Task: estimate the r²SCAN ΔSCF on r²SCAN+rVV10 geometries result for a C atom (in a molecule with no bond to the surface; bonded to H and 2 C; one of 3 alike) of intact adsorbed pyridine on α-cristobalite SiO2(101) surface with 2.4 OSi(CH3)3 and 2.4 OH groups per nm² (coverage 0.61 per nm²) (remark: not checked against measurements; one of several forms of this termination).
Answer: core-level C 1s binding-energy shift (relative to C bonded to H and 2 C in gaseous pyridine, 1.39 and 1.39 Å from its heavy neighbours) -0.23 eV, initial-state part of the C 1s shift (relative to C bonded to H and 2 C in gaseous pyridine, 1.39 and 1.39 Å from its heavy neighbours) 0.62 eV and final-state (screening) part of the C 1s shift (relative to C bonded to H and 2 C in gaseous pyridine, 1.39 and 1.39 Å from its heavy neighbours) -0.85 eV

Q: What does r²SCAN ΔSCF on r²SCAN+rVV10 geometries give for a C atom (bonded to 3 H and C; one of 2 alike) of intact adsorbed Ru(EtCp)2 on pristine (-111) facet of m-HfO2 (coverage 0.76 per nm²) (remark: not checked against measurements)?
A: The core-level C 1s binding-energy shift (relative to C bonded to 3 H and C in gaseous Ru(EtCp)2) is 0.03 eV, the initial-state part of the C 1s shift (relative to C bonded to 3 H and C in gaseous Ru(EtCp)2) is 0.87 eV and the final-state (screening) part of the C 1s shift (relative to C bonded to 3 H and C in gaseous Ru(EtCp)2) is -0.84 eV.

Q: What does r²SCAN ΔSCF on r²SCAN+rVV10 geometries give for a C atom (in C3H7AlO; bonded to H, O and 2 C) of the adsorbed product of the step O-H* + O-AlMe(OiPr)* → (O)2Al(OiPr)* + CH4 (earlier: AlMe2(OiPr) monomer binds at O-H and loses Me as CH4) on surface-hydroxylated (0001) α-Al2O3 (areal density of bridging OH = 15.3 nm⁻²) (coverage 0.73 per nm²) (remark: not checked against measurements; the product may have lower forms)?
A: The C 1s XPS chemical shift vs. C bonded to H, O and 2 C in gaseous dimethylaluminium isopropoxide is -1.16 eV, the initial-state part of the C 1s shift (relative to C bonded to H, O and 2 C in gaseous AlMe2(OiPr)) is -0.55 eV and the final-state (screening) part of the C 1s shift (relative to C bonded to H, O and 2 C in gaseous AlMe2(OiPr)) is -0.61 eV.

Q: What does PBEsol ΔSCF on r²SCAN+rVV10 geometries give for a C atom (bonded to 3 H and Si; C-Si 1.89 Å) of intact adsorbed SiMe3(NEt2) on Ru(0001), with a quarter layer of O in hcp hollows (2×2) (coverage 0.99 per nm²) (remark: not checked against measurements)?
A: The core-level C 1s binding-energy shift (relative to C bonded to 3 H and Si in gaseous SiMe3(NEt2), after adding the adsorbate-free surface's work function) is -0.81 eV.

Task: estimate the r²SCAN ΔSCF on HSE06 geometries result for a C atom (bonded to 1 C at 1.38 Å and 2 Si at 1.84 to 1.87 Å; bonded to the added C; 3.3 Å into the 4H-SiC from the interface at the C face (000-1) of 4H-SiC) at interstitial C (charge 0; 2.4 Å into the 4H-SiC from the interface at the C face (000-1) of 4H-SiC) in a stack of 4H-SiC/SiO2 heterostructure formed on the polar faces (remark: atoms' shifts narrowly missed their lab check; one small model of the interface).
Answer: defect-induced shift in the C 1s binding energy of the same atom 0.35 eV

Q: What does PBEsol ΔSCF on r²SCAN+rVV10 geometries give for a C atom (bonded to H and 2 C; one of 5 alike) of intact adsorbed PhSH on Mo(110)-(2×1)-O (θ = 1/2, 3-fold hollow sites) (coverage 0.89 per nm²) (remark: not checked against measurements)?
A: The core-level C 1s binding-energy shift (relative to C bonded to H and 2 C in gaseous PhSH, 1.39 and 1.39 Å from its heavy neighbours, after adding the adsorbate-free surface's work function) is -0.85 eV.

Task: estimate the r²SCAN ΔSCF on r²SCAN+rVV10 geometries result for a C atom (in C4H10Al; bonded to 2 H, C and Al, and to Ir of the surface) of reacted AlEt3 (split into C4H10Al (on Ir and O) and C2H5 (on O)) on 0.25 ML O(fcc)/Ir(111)-(2×2) (coverage 0.98 per nm²) (remark: not checked against measurements; other products may be lower).
Answer: core-level C 1s binding-energy shift (relative to C bonded to 2 H, C and Al in gaseous AlEt3, after adding the adsorbate-free surface's work function) 0.09 eV, initial-state part of the C 1s shift (relative to C bonded to 2 H, C and Al in gaseous AlEt3, after adding the adsorbate-free surface's work function) 2.78 eV and final-state (screening) part of the C 1s shift (relative to C bonded to 2 H, C and Al in gaseous AlEt3, after adding the adsorbate-free surface's work function) -2.69 eV

Task: estimate the PBEsol ΔSCF on r²SCAN+rVV10 geometries result for a C atom (bonded to 2 H, C and S) of intact adsorbed EtSH on clean RuAl(110) (coverage 1.00 per nm²) (remark: not checked against measurements; at best metastable, as a reacted form is lower).
Answer: core-level C 1s binding-energy shift (relative to C bonded to 2 H, C and S in gaseous EtSH, after adding the adsorbate-free surface's work function) -1.70 eV

Task: estimate the r²SCAN ΔSCF on r²SCAN+rVV10 geometries result for a C atom (in C5H9N2, which has no bond to the surface; bonded to H and 2 N) of reacted 1,3-dimethylimidazol-2-ylidene (turned into C5H9N2 (with H from the slab, with no bond to the surface)) on Si(100)-(2×1) with every dimer capped by one OH and one H, the OH groups aligned on one side of the row (coverage 0.85 per nm²) (remark: not checked against measurements; other products may be lower; less sure, as electrons probably drifted into a level that the hole pulls down).
Answer: core-level C 1s binding-energy shift (relative to C bonded to 2 N in gaseous IMe) 1.87 eV and final-state (screening) part of the C 1s shift (relative to C bonded to 2 N in gaseous IMe) -1.21 eV

Task: estimate the r²SCAN ΔSCF on r²SCAN+rVV10 geometries result for a C atom (in C10H24N3W; bonded to N and 3 C; one of 2 alike) of the adsorbed product of the step N-H* + W(NtBu)2(NMe2)2 → N-W(NtBu)2(NMe2)* + HNMe2 on β-Si3N4(0001) with 6.0 NH2 and 6.0 NH per nm² (coverage 0.67 per nm²) (remark: not checked against measurements; the product may have lower forms).
Answer: core-level C 1s binding-energy shift (relative to C bonded to N and 3 C in gaseous W(NtBu)2(NMe2)2) -0.87 eV, initial-state part of the C 1s shift (relative to C bonded to N and 3 C in gaseous W(NtBu)2(NMe2)2) -0.14 eV and final-state (screening) part of the C 1s shift (relative to C bonded to N and 3 C in gaseous W(NtBu)2(NMe2)2) -0.73 eV